Relaxed structures from a DFT study of O on Sb's site at the Sb core of the 30° Shockley partial in AlSb (F-43m)

They can include metastable forms and reference structures, such as a clean host or a free molecule. Learned potentials proposed many of the starting structures, and made any amorphous part.

The defect in the dipole's cell (Al288OSb287, charge +1), relaxed in r2SCAN:
576
Lattice="23.3494 -21.4254 1.0394 22.1577 21.4254 -0.9375 0 0 17.4789" pbc="T T T"
Sb 13.617 10.241 -0.402
Al 16.154 11.124 -0.266
Al 31.297 11.182 -0.339
Sb 18.71 6.667 -0.216
Sb 26.309 6.679 -0.182
Al 21.242 7.554 -0.182
Al 28.824 7.575 -0.241
Sb 21.226 10.232 -0.196
Sb 28.796 10.252 -0.248
Al 23.752 11.125 -0.193
Sb 16.186 13.809 -0.236
Sb 23.766 13.802 -0.154
Al 18.723 14.695 -0.163
Al 26.285 14.703 -0.191
Al 26.378 4.003 -0.12
Sb 18.8 17.376 -0.064
Sb 26.321 17.373 -0.101
Al 23.98 0.433 0.034
Al 21.34 18.282 -0.044
Al 14.107 -3.152 0.286
Al 29.271 -3.121 0.254
Sb 31.915 -7.572 0.424
Al 11.639 -6.679 0.435
Sb 11.609 -4.009 0.39
Sb 34.465 -3.914 0.418
Al 34.446 -6.622 0.526
Sb 9.141 -7.583 0.637
Al 6.655 -3.092 0.779
Al 37.025 -3.069 0.911
Sb 6.82 -0.427 0.88
Al 4.338 0.463 1.004
Sb 44.918 -0.462 1.167
Al 42.415 0.448 1.241
Sb 4.658 3.118 1.323
Sb 37.2 -0.408 1.381
Al 7.269 3.883 1.384
Sb 7.275 6.598 1.487
Al 37.578 4.091 1.616
Sb 37.618 6.755 1.657
Al 9.801 7.523 1.702
Sb 12.44 3.069 1.846
Sb 35.073 3.258 1.814
Al 32.585 7.641 1.802
Sb 32.564 10.305 1.821
Al 12.345 11.158 1.76
Sb 10.221 -0.527 1.866
Sb 14.909 6.678 1.871
Sb 30.092 6.691 1.935
Sb 17.43 10.244 1.933
Al 27.529 11.126 1.946
Al 14.952 3.999 1.964
Al 30.156 4.012 2.005
Sb 22.514 6.668 2.012
Al 17.441 7.563 1.959
Al 25.037 7.557 2.002
Sb 25.01 10.233 1.99
Al 19.962 11.128 1.987
Sb 19.983 13.809 2.026
Sb 27.524 13.798 1.981
Al 22.512 14.701 2.039
Sb 32.742 -0.454 2.121
Sb 20.05 3.109 2.06
Sb 27.648 3.111 2.068
Al 22.577 3.991 2.076
Sb 22.572 17.38 2.139
Al 25.099 18.289 2.105
Sb 25.289 -0.46 2.213
Sb 17.627 -0.448 2.222
Al 12.651 0.413 2.222
Al 20.159 0.436 2.208
Al 27.804 0.435 2.179
Sb 20.412 -18.297 2.398
Al 22.937 -17.395 2.356
Sb 23.003 -14.718 2.447
Al 22.992 -6.69 2.445
Sb 22.922 -4.014 2.366
Al 17.848 -3.115 2.381
Al 25.447 -3.133 2.376
Al 17.975 -13.799 2.507
Al 25.537 -13.835 2.454
Sb 25.556 -11.155 2.485
Sb 17.977 -11.128 2.528
Al 28.093 -10.279 2.533
Al 20.496 -10.247 2.482
Sb 20.469 -7.572 2.458
Sb 28.079 -7.596 2.501
Al 15.407 -6.689 2.532
Sb 15.352 -4.021 2.477
Sb 30.566 -4.016 2.48
Al 33.092 -3.079 2.535
Al 12.914 -10.212 2.643
Sb 12.879 -7.532 2.641
Al 30.61 -6.696 2.583
Al 10.345 -3.098 2.567
Al 35.056 0.719 2.631
Sb 33.17 -11.2 2.692
Sb 35.717 -7.565 2.741
Al 7.874 -6.723 2.838
Sb 7.885 -4.067 2.905
Al 38.265 -6.707 2.978
Sb 38.328 -4.023 3.074
Al 8.102 0.449 3.118
Al 40.89 -3.144 3.166
Sb 3.131 -0.456 3.214
Al 0.628 0.453 3.295
Sb 41.159 -0.472 3.407
Al 38.658 0.407 3.52
Sb 8.493 3.071 3.638
Sb 38.805 3.111 3.755
Sb 11.075 6.607 3.925
Al 36.359 7.644 3.852
Al 11.071 3.9 3.958
Al 33.869 4.188 4.006
Sb 33.826 6.828 3.994
Al 13.605 7.548 4.032
Sb 13.613 10.246 3.973
Al 31.305 11.154 4.031
Al 28.827 7.572 4.125
Sb 28.794 10.245 4.121
Al 16.15 11.133 4.107
Sb 16.176 13.821 4.139
Sb 16.248 3.111 4.181
Sb 31.424 3.111 4.177
Al 18.779 3.996 4.235
Al 26.375 3.995 4.246
Sb 18.718 6.674 4.159
Sb 26.311 6.672 4.184
Al 21.247 7.557 4.192
Sb 21.227 10.236 4.174
Al 23.752 11.124 4.179
Sb 23.764 13.803 4.217
Al 18.715 14.699 4.213
Al 26.284 14.698 4.182
Al 31.517 0.412 4.329
Sb 23.861 3.105 4.27
Sb 18.779 17.38 4.32
Sb 26.333 17.376 4.272
Al 21.316 18.283 4.334
Sb 21.49 -0.453 4.384
Sb 29.014 -0.462 4.41
Al 16.359 0.442 4.413
Al 24.006 0.431 4.381
Sb 24.188 -18.293 4.537
Al 26.733 -17.397 4.544
Al 21.646 -3.125 4.538
Sb 13.828 -0.464 4.508
Al 19.151 -17.396 4.594
Sb 26.799 -14.72 4.643
Al 21.74 -13.823 4.637
Sb 24.261 -7.583 4.64
Al 19.2 -6.686 4.639
Sb 19.134 -4.012 4.561
Sb 26.729 -4.028 4.585
Al 14.069 -3.127 4.649
Al 29.256 -3.127 4.63
Sb 19.219 -14.716 4.677
Al 29.353 -13.869 4.696
Sb 29.374 -11.174 4.725
Sb 21.755 -11.144 4.666
Al 24.283 -10.262 4.665
Al 16.716 -10.246 4.722
Sb 16.687 -7.578 4.7
Al 26.794 -6.706 4.671
Sb 14.196 -11.118 4.798
Al 31.908 -10.264 4.85
Sb 31.921 -7.565 4.792
Al 11.608 -6.643 4.842
Sb 11.547 -3.949 4.82
Sb 34.487 -3.909 4.783
Al 34.455 -6.618 4.891
Sb 9.126 -7.606 5.003
Al 6.698 -3.155 5.135
Al 35.116 0.72 5.248
Al 37.07 -3.099 5.262
Sb 6.913 -0.479 5.322
Al 4.416 0.458 5.407
Sb 44.846 -0.459 5.562
Al 42.342 0.45 5.646
Sb 37.437 -0.471 5.731
Sb 4.636 3.13 5.697
Al 7.191 4.017 5.78
Sb 7.251 6.693 5.876
Al 37.603 4.101 5.954
Sb 37.622 6.767 6.023
Sb 35.115 3.241 6.138
Al 9.802 7.545 6.072
Al 12.347 11.172 6.133
Sb 12.396 3.051 6.228
Sb 14.896 6.663 6.244
Al 32.576 7.636 6.207
Sb 32.562 10.294 6.208
Al 14.938 3.979 6.333
Al 30.143 4.01 6.343
Sb 30.083 6.687 6.306
Al 17.432 7.556 6.328
Sb 17.424 10.238 6.301
Al 27.527 11.113 6.317
Sb 20.073 3.112 6.434
Sb 27.636 3.106 6.439
Al 22.593 3.995 6.449
Sb 22.522 6.67 6.382
Al 25.043 7.554 6.37
Sb 25.008 10.229 6.36
Al 19.958 11.122 6.357
Sb 19.981 13.802 6.394
Sb 27.514 13.783 6.357
Al 22.508 14.696 6.41
Sb 32.956 -0.393 6.475
Sb 22.569 17.375 6.503
Al 25.091 18.286 6.472
Sb 17.734 -0.454 6.563
Sb 25.246 -0.466 6.601
Al 20.236 0.44 6.561
Al 27.753 0.43 6.578
Al 22.922 -17.391 6.728
Sb 22.917 -4.017 6.74
Al 17.865 -3.125 6.737
Sb 20.394 -18.294 6.771
Sb 22.999 -14.714 6.817
Al 25.531 -13.823 6.827
Sb 20.463 -7.572 6.832
Al 22.988 -6.694 6.819
Sb 15.365 -4.034 6.807
Sb 30.59 -3.993 6.844
Al 25.441 -3.139 6.75
Al 12.65 0.425 6.768
Al 17.981 -13.798 6.875
Sb 17.976 -11.128 6.902
Sb 25.557 -11.144 6.854
Al 28.097 -10.272 6.901
Al 20.496 -10.247 6.855
Sb 28.089 -7.586 6.868
Al 15.418 -6.704 6.887
Al 33.123 -3.045 6.891
Al 12.928 -10.268 6.996
Sb 12.909 -7.607 6.971
Al 30.623 -6.68 6.951
Sb 33.172 -11.183 7.063
Sb 35.716 -7.554 7.116
Al 10.368 -3.264 7.149
Al 7.867 -6.759 7.213
Sb 7.861 -4.103 7.307
Al 38.262 -6.698 7.362
Sb 38.314 -4.013 7.473
Al 40.874 -3.13 7.554
Sb 3.113 -0.456 7.564
Al 0.625 0.458 7.641
Al 7.982 0.489 7.601
Sb 10.356 -0.653 7.777
Sb 41.082 -0.451 7.837
Al 38.566 0.48 7.979
Sb 8.46 3.114 7.98
Sb 38.79 3.159 8.137
Al 36.357 7.64 8.231
Al 11.056 3.919 8.341
Sb 11.066 6.62 8.296
Sb 13.613 10.248 8.342
Al 33.867 4.066 8.354
Sb 33.85 6.739 8.359
Al 13.602 7.551 8.402
Al 31.291 11.147 8.404
Sb 16.266 3.111 8.544
Sb 31.389 3.137 8.538
Sb 18.724 6.682 8.527
Al 28.819 7.558 8.501
Sb 21.227 10.238 8.546
Sb 28.787 10.23 8.493
Al 16.153 11.129 8.478
Al 23.751 11.123 8.55
Sb 16.187 13.814 8.507
Al 31.599 0.471 8.618
Sb 23.86 3.103 8.649
Al 18.788 4.008 8.599
Al 26.376 3.995 8.623
Sb 26.303 6.669 8.56
Al 21.252 7.561 8.561
Sb 23.756 13.8 8.59
Al 18.726 14.699 8.583
Al 26.275 14.691 8.554
Sb 26.304 17.365 8.644
Sb 29.087 -0.452 8.743
Sb 18.802 17.379 8.682
Al 21.343 18.285 8.71
Sb 14.104 -0.489 8.839
Sb 21.462 -0.454 8.792
Al 23.98 0.428 8.776
Al 16.556 0.452 8.766
Sb 24.175 -18.289 8.906
Al 26.712 -17.389 8.919
Sb 19.125 -4.011 8.937
Al 21.639 -3.126 8.913
Al 19.155 -17.391 8.977
Sb 26.791 -14.713 9.015
Al 21.744 -13.824 9.013
Sb 21.76 -11.145 9.037
Al 24.289 -10.262 9.041
Sb 24.268 -7.583 9.01
Al 19.19 -6.687 9.015
Al 26.802 -6.708 9.042
Sb 26.74 -4.026 8.953
Al 14.137 -3.167 9.008
Al 29.268 -3.122 8.993
Sb 19.22 -14.712 9.051
Al 29.334 -13.835 9.095
Sb 29.367 -11.151 9.109
Al 16.705 -10.249 9.095
Sb 16.674 -7.578 9.077
Sb 14.179 -11.111 9.195
Al 31.908 -10.264 9.226
Sb 31.916 -7.566 9.165
Al 11.682 -6.852 9.216
Sb 11.705 -4.227 9.203
Sb 34.467 -3.911 9.159
Al 34.448 -6.618 9.267
Sb 9.135 -7.627 9.372
Al 6.65 -3.151 9.51
Al 37.028 -3.067 9.652
Sb 6.71 -0.467 9.725
Al 4.265 0.475 9.814
Sb 44.934 -0.461 9.948
Al 42.426 0.446 10
Sb 37.205 -0.405 10.12
Sb 4.612 3.135 10.067
Al 7.179 4.001 10.158
Sb 7.244 6.679 10.255
Al 37.58 4.092 10.357
Sb 37.617 6.756 10.399
Al 9.797 7.529 10.456
Al 32.583 7.637 10.548
Al 12.345 11.161 10.506
Sb 12.428 3.064 10.578
Sb 35.074 3.26 10.554
Sb 14.905 6.676 10.609
Sb 32.563 10.3 10.573
Sb 10.428 -0.662 10.694
Al 14.95 3.996 10.69
Al 30.156 4.01 10.747
Sb 30.091 6.688 10.68
Al 17.439 7.563 10.698
Al 25.039 7.557 10.745
Sb 17.429 10.244 10.675
Sb 25.011 10.232 10.732
Al 19.962 11.129 10.73
Al 27.529 11.121 10.686
Sb 27.527 13.792 10.721
Sb 20.057 3.11 10.81
Sb 27.648 3.109 10.811
Al 22.582 3.994 10.822
Sb 22.517 6.67 10.756
Sb 19.987 13.811 10.771
Al 22.518 14.703 10.789
Sb 32.741 -0.453 10.859
Al 27.802 0.433 10.921
Sb 22.586 17.382 10.887
Al 25.117 18.294 10.865
Sb 17.685 -0.451 11.03
Sb 25.288 -0.462 10.957
Al 12.813 0.43 10.964
Al 20.2 0.439 10.981
Sb 20.413 -18.296 11.144
Al 22.937 -17.395 11.113
Sb 22.923 -4.016 11.108
Al 17.872 -3.122 11.125
Al 25.448 -3.136 11.117
Sb 23.004 -14.718 11.194
Al 17.976 -13.8 11.248
Al 25.538 -13.836 11.213
Sb 25.556 -11.156 11.233
Al 20.497 -10.248 11.223
Sb 20.469 -7.574 11.198
Sb 28.079 -7.6 11.249
Al 22.992 -6.692 11.186
Sb 15.378 -4.035 11.203
Sb 30.564 -4.016 11.22
Sb 17.976 -11.129 11.271
Al 28.094 -10.284 11.295
Al 15.415 -6.703 11.274
Al 30.609 -6.696 11.326
Al 10.406 -3.265 11.314
Al 33.09 -3.079 11.274
Sb 33.17 -11.194 11.438
Al 12.925 -10.247 11.417
Al 35.056 0.719 11.366
Sb 12.901 -7.578 11.452
Sb 35.717 -7.563 11.484
Al 7.879 -6.743 11.57
Sb 7.898 -4.088 11.639
Al 38.265 -6.707 11.721
Sb 38.328 -4.023 11.815
Al 8.179 0.399 11.821
Al 40.889 -3.146 11.91
Sb 3.184 -0.46 12.055
Al 0.668 0.446 12.084
Sb 41.156 -0.474 12.154
Al 38.656 0.406 12.263
Sb 8.498 3.043 12.306
Sb 38.805 3.109 12.495
Al 36.363 7.635 12.604
Al 11.059 3.861 12.715
Al 33.87 4.187 12.748
Sb 11.073 6.577 12.666
Sb 33.828 6.827 12.739
Sb 13.609 10.229 12.715
Al 13.597 7.527 12.775
Al 31.309 11.175 12.779
Sb 16.223 3.096 12.917
Sb 31.425 3.11 12.919
Sb 18.711 6.666 12.898
Sb 26.317 6.68 12.927
Al 21.242 7.556 12.934
Al 28.83 7.584 12.869
Sb 21.231 10.236 12.916
Sb 28.801 10.26 12.864
Al 16.145 11.123 12.85
Al 23.758 11.132 12.922
Sb 16.174 13.812 12.881
Al 26.311 14.716 12.926
Sb 23.866 3.109 13.014
Al 18.761 3.989 12.976
Al 26.38 4.002 12.989
Sb 23.785 13.812 12.961
Al 18.713 14.693 12.956
Sb 26.39 17.391 13.012
Al 24.018 0.435 13.134
Al 31.518 0.412 13.069
Sb 18.78 17.375 13.061
Al 21.319 18.278 13.077
Sb 21.507 -0.453 13.154
Sb 29.015 -0.462 13.15
Al 16.329 0.434 13.187
Sb 24.197 -18.296 13.294
Al 19.151 -17.396 13.34
Al 26.746 -17.412 13.325
Sb 19.139 -4.015 13.312
Sb 26.729 -4.028 13.327
Al 21.651 -3.126 13.285
Sb 13.779 -0.48 13.307
Sb 19.218 -14.716 13.419
Sb 26.803 -14.732 13.404
Al 21.74 -13.824 13.382
Sb 21.755 -11.145 13.408
Al 24.283 -10.262 13.411
Sb 16.692 -7.576 13.449
Sb 24.261 -7.583 13.382
Al 19.206 -6.688 13.384
Al 26.793 -6.706 13.416
Al 14.094 -3.132 13.359
Al 29.256 -3.127 13.371
Al 29.358 -13.887 13.504
Sb 29.376 -11.188 13.494
Al 16.718 -10.245 13.467
Sb 31.918 -7.568 13.534
Sb 34.483 -3.911 13.522
Sb 14.204 -11.13 13.568
Al 31.906 -10.267 13.598
Al 11.607 -6.612 13.624
Al 34.452 -6.62 13.633
Sb 11.566 -3.895 13.624
Sb 9.131 -7.576 13.754
Al 6.757 -3.096 13.869
Al 37.065 -3.102 14.002
Al 35.112 0.718 13.984
Sb 7.263 -0.483 14.202
Al 4.664 0.402 14.204
Sb 44.839 -0.466 14.313
Al 42.338 0.451 14.391
Sb 4.705 3.088 14.447
Sb 37.43 -0.474 14.469
Al 7.3 3.85 14.58
Sb 7.292 6.572 14.648
Al 37.604 4.093 14.695
Sb 37.626 6.757 14.769
Al 9.808 7.524 14.815
Sb 35.115 3.237 14.878
Al 32.579 7.647 14.948
Al 12.344 11.162 14.871
Sb 12.277 2.832 14.979
Sb 14.851 6.574 14.98
Sb 30.087 6.694 15.047
Sb 17.408 10.201 15.04
Sb 32.564 10.307 14.952
Al 14.841 3.856 15.068
Al 30.146 4.016 15.084
Sb 22.53 6.681 15.121
Al 17.393 7.507 15.065
Al 25.053 7.577 15.11
Sb 25.037 10.26 15.1
Al 19.944 11.103 15.096
Al 27.558 11.173 15.058
Sb 19.979 13.788 15.132
Sb 27.586 13.861 15.098
Al 22.509 14.689 15.147
Sb 32.956 -0.395 15.215
Sb 20.067 3.115 15.172
Sb 27.641 3.111 15.18
Al 22.591 4.003 15.187
Sb 22.582 17.368 15.238
Al 25.111 18.28 15.201
Sb 17.703 -0.456 15.325
Sb 25.258 -0.463 15.347
Al 20.214 0.444 15.312
Al 27.762 0.435 15.321
Sb 20.397 -18.295 15.514
Al 22.927 -17.395 15.477
Sb 22.919 -4.017 15.485
Al 17.855 -3.127 15.481
Al 25.442 -3.135 15.492
Al 12.171 0.084 15.483
Sb 22.998 -14.717 15.561
Al 17.98 -13.796 15.616
Al 25.532 -13.829 15.577
Sb 17.979 -11.126 15.646
Sb 25.557 -11.149 15.599
Al 20.497 -10.246 15.597
Sb 20.467 -7.572 15.576
Sb 28.088 -7.588 15.613
Al 15.419 -6.686 15.63
Al 22.989 -6.692 15.56
Sb 15.352 -4.018 15.557
Sb 30.59 -3.994 15.585
Al 33.122 -3.046 15.631
Al 28.096 -10.274 15.655
Al 12.924 -10.243 15.749
Sb 12.906 -7.573 15.739
Al 30.622 -6.681 15.692
Sb 33.171 -11.2 15.802
Al 10.449 -2.696 15.811
O 10.553 -0.818 15.809
Sb 35.712 -7.562 15.854
Al 7.946 -6.611 15.964
Al 38.258 -6.703 16.1
Sb 8.003 -3.908 16.057
Sb 38.309 -4.017 16.211
Al 40.868 -3.135 16.29
Sb 3.16 -0.467 16.263
Al 0.661 0.457 16.36
Sb 41.064 -0.456 16.57
Al 9.005 0.027 16.646
Al 38.553 0.478 16.717
Sb 8.646 2.83 16.754
Sb 38.787 3.154 16.879
Sb 11.089 6.619 17.029
Al 36.358 7.64 16.968
Al 11.087 3.925 17.088
Al 33.868 4.066 17.092
Sb 33.852 6.739 17.095
Al 13.613 7.545 17.136
Sb 16.229 3.097 17.278
Sb 31.39 3.138 17.277
Al 18.762 3.992 17.331
Al 31.603 0.473 17.358
Sb 23.862 3.108 17.384
Sb 13.879 -0.503 17.522
Sb 21.462 -0.452 17.526
Sb 29.093 -0.451 17.485
Al 16.382 0.433 17.458
Sb 24.203 -18.294 17.642
Al 19.15 -17.391 17.714
Al 26.754 -17.414 17.654
Sb 19.117 -4.009 17.681
Sb 26.741 -4.021 17.692
Al 21.633 -3.124 17.652
Sb 19.218 -14.713 17.79
Sb 26.806 -14.733 17.75
Al 29.359 -13.88 17.829
Al 21.74 -13.823 17.751
Sb 29.375 -11.184 17.844
Sb 21.759 -11.144 17.777
Al 24.286 -10.26 17.778
Al 16.705 -10.241 17.834
Sb 16.673 -7.569 17.818
Sb 24.268 -7.581 17.75
Al 19.19 -6.684 17.756
Al 26.8 -6.701 17.78
Sb 14.183 -11.11 17.929
Al 31.906 -10.272 17.962
